Computed values

Calculations on BaSr2Ga (P4/mmm, no. 123) with DFT-r2SCAN yield a bulk resistivity × MFP, basal plane of 19.95 10⁻¹⁶ Ω m² and a bulk resistivity × MFP, c direction of 18.68 10⁻¹⁶ Ω m².
With DFT-PBEsol, we obtain for Zr2PdN (R3m, no. 160) (with the lattice vectors of Ti2PdN) a bulk resistivity × MFP, basal plane of 11.04 10⁻¹⁶ Ω m² and a bulk resistivity × MFP, c direction of 44.31 10⁻¹⁶ Ω m².
Calculations on Hf2ZnGa3 (R-3m, no. 166) with DFT-PBEsol yield a bulk resistivity × MFP, basal plane of 20.91 10⁻¹⁶ Ω m², a bulk resistivity × MFP, c direction of 24.05 10⁻¹⁶ Ω m², an isotropic Poisson ratio (VRH) of 0.223, a polycrystalline longitudinal sound velocity of 4.783 km/s, a polycrystalline transverse sound velocity of 2.857 km/s and a θD from the mean sound velocity of 372.4 K.
With DFT-PBEsol, we obtain for BaSr2SnN (P4/mmm, no. 123) a bulk resistivity × MFP, basal plane of 22.94 10⁻¹⁶ Ω m², a bulk resistivity × MFP, c direction of 13.12 10⁻¹⁶ Ω m², an isotropic Poisson ratio (VRH) of 0.243, a polycrystalline longitudinal sound velocity of 3.825 km/s, a polycrystalline transverse sound velocity of 2.229 km/s and a θD from the mean sound velocity of 239.5 K.
With DFT-r2SCAN, we obtain for ScTiNi2 (P4/mmm, no. 123) a bulk resistivity × MFP, basal plane of 6.922 10⁻¹⁶ Ω m² and a bulk resistivity × MFP, c direction of 11.81 10⁻¹⁶ Ω m².
With DFT-PBEsol, we obtain for SrZnSb (P6_3/mmc, no. 194) a bulk resistivity × MFP, basal plane of 14.95 10⁻¹⁶ Ω m², a bulk resistivity × MFP, c direction of 35.84 10⁻¹⁶ Ω m², an isotropic Poisson ratio (VRH) of 0.240, a polycrystalline longitudinal sound velocity of 3.781 km/s, a polycrystalline transverse sound velocity of 2.211 km/s and a θD from the mean sound velocity of 244.3 K.
With DFT-PBEsol, we obtain for BaRhIrSn2 (I-4m2, no. 119) a bulk resistivity × MFP, basal plane of 29.78 10⁻¹⁶ Ω m², a bulk resistivity × MFP, c direction of 18.89 10⁻¹⁶ Ω m², an isotropic Poisson ratio (VRH) of 0.280, a polycrystalline longitudinal sound velocity of 3.713 km/s, a polycrystalline transverse sound velocity of 2.051 km/s and a θD from the mean sound velocity of 238.1 K.
Calculations on CaPtP (P-6m2, no. 187) with DFT-PBEsol yield a bulk resistivity × MFP, basal plane of 10.08 10⁻¹⁶ Ω m² and a bulk resistivity × MFP, c direction of 33.45 10⁻¹⁶ Ω m².
Calculations on Pt2InSn (P4/mmm, no. 123) (with the lattice vectors of Rh2InSn) with DFT-r2SCAN yield a bulk resistivity × MFP, basal plane of 10.65 10⁻¹⁶ Ω m² and a bulk resistivity × MFP, c direction of 8.969 10⁻¹⁶ Ω m².
With DFT-r2SCAN, we obtain for InAlTe2 (R-3m, no. 166) a bulk resistivity × MFP, basal plane of 56.89 10⁻¹⁶ Ω m² and a bulk resistivity × MFP, c direction of 37.78 10⁻¹⁶ Ω m².
With DFT-PBEsol, we obtain for BaZn3Ga (I4mm) a bulk resistivity × MFP, basal plane of 12.80 10⁻¹⁶ Ω m², a bulk resistivity × MFP, c direction of 15.81 10⁻¹⁶ Ω m², an isotropic Poisson ratio (VRH) of 0.313, a polycrystalline longitudinal sound velocity of 3.620 km/s, a polycrystalline transverse sound velocity of 1.889 km/s and a θD from the mean sound velocity of 227.5 K.
With DFT-r2SCAN, we obtain for La2NiCuC (P4/mmm, no. 123) (with the lattice vectors of La2NiZnC) a bulk resistivity × MFP, basal plane of 17.53 10⁻¹⁶ Ω m² and a bulk resistivity × MFP, c direction of 7.287 10⁻¹⁶ Ω m².
Calculations on MgScTa (I4mm, no. 107) (with the lattice vectors of MgScZr) with DFT-r2SCAN yield a bulk resistivity × MFP, basal plane of 12.19 10⁻¹⁶ Ω m² and a bulk resistivity × MFP, c direction of 59.27 10⁻¹⁶ Ω m².
With DFT-PBEsol, we obtain for ZrRh2 (P6_3/mmc, no. 194) a bulk resistivity × MFP, basal plane of 23.66 10⁻¹⁶ Ω m², a bulk resistivity × MFP, c direction of 9.828 10⁻¹⁶ Ω m², an isotropic Poisson ratio (VRH) of 0.365, a polycrystalline longitudinal sound velocity of 5.298 km/s, a polycrystalline transverse sound velocity of 2.440 km/s and a θD from the mean sound velocity of 326.6 K.
With DFT-PBEsol, we obtain for TiV2CN2 (P-3m1, no. 164) a bulk resistivity × MFP, basal plane of 6.440 10⁻¹⁶ Ω m², a bulk resistivity × MFP, c direction of 6.389 10⁻¹⁶ Ω m², an isotropic Poisson ratio (VRH) of 0.235, a polycrystalline longitudinal sound velocity of 9.996 km/s, a polycrystalline transverse sound velocity of 5.883 km/s and a θD from the mean sound velocity of 939.5 K.
With DFT-PBEsol, we obtain for Sr2PtZnN (P4/mmm, no. 123) a bulk resistivity × MFP, basal plane of 18.50 10⁻¹⁶ Ω m², a bulk resistivity × MFP, c direction of 6.858 10⁻¹⁶ Ω m², an isotropic Poisson ratio (VRH) of 0.288, a polycrystalline longitudinal sound velocity of 4.019 km/s, a polycrystalline transverse sound velocity of 2.191 km/s and a θD from the mean sound velocity of 260.0 K.